diamond (C) by rev-vdW-DF2 => TO phonon at Γ 1296 cm⁻¹, LO phonon at Γ 1296 cm⁻¹; vs measured: zone-centre TO phonon 1331 cm⁻¹ (diamond, Raman), zone-centre LO phonon 1330 cm⁻¹ (diamond)
3C-GaP by r2SCAN-L => TO phonon at Γ 354 cm⁻¹; vs measured: zone-centre TO phonon 11 THz (given as lowest phonon mode)
TmPO₄ (I4₁/amd, #141) by r2SCAN+rVV10 (remark: the highest polar mode's) => TO phonon at Γ 1072 cm⁻¹
cubic Co₃O₄ by HSE06+D3 (remark: D3 may have made this false; the highest polar mode's) => TO phonon at Γ 703 cm⁻¹
cubic BaZrO3 (Pm-3m) by SCAN (remark: the highest polar mode's) => TO phonon at Γ 495 cm⁻¹
Si-I by r2SCANh => TO phonon at Γ 526 cm⁻¹, LO phonon at Γ 526 cm⁻¹; vs measured: zone-centre TO phonon 520 cm⁻¹ (bulk, zero pressure, Raman), zone-centre LO phonon 63.8 meV
BN (F-43m) by LDA => TO phonon at Γ 1068 cm⁻¹; vs measured: zone-centre TO phonon 1055 cm⁻¹ (cubic, polycrystal, Raman scattering)
rutile ZnF₂ (P4₂/mnm, #136) by r2SCAN (remark: the highest polar mode's) => TO phonon at Γ 397 cm⁻¹
alpha-KHF2 (I4/mcm) by PBEsol (remark: the highest polar mode's) => TO phonon at Γ 1572 cm⁻¹
zinc-blende InSb (F-43m, #216) by revPBE => TO phonon at Γ 160 cm⁻¹; vs measured: zone-centre TO phonon 179.9 cm⁻¹ (300 K, far-infrared reflectivity fit)
inverse spinel NiFe₂O₄ (Imma, #74) by r2SCAN+D3 (remark: D3 may have made this false; the highest polar mode's) => TO phonon at Γ 671 cm⁻¹
alpha-MoO₃ (Pnma, #62) by r2SCAN+rVV10 (remark: the highest polar mode's) => TO phonon at Γ 1050 cm⁻¹
zinc-blende GaSb (F-43m, #216) by BEEF-vdW => TO phonon at Γ 205 cm⁻¹; vs measured: zone-centre TO phonon 231 cm⁻¹ (zincblende, single crystal, 300 K, Raman scattering)
NaNO2 (Imm2) by r2SCAN (remark: the highest polar mode's) => TO phonon at Γ 1364 cm⁻¹
BiTeI (P3m1, #156) by PBEsol (remark: the highest polar mode's) => TO phonon at Γ 150 cm⁻¹
Nd2Zr2O7 (Fd-3m) by revPBE+D3 (remark: the highest polar mode's) => TO phonon at Γ 487 cm⁻¹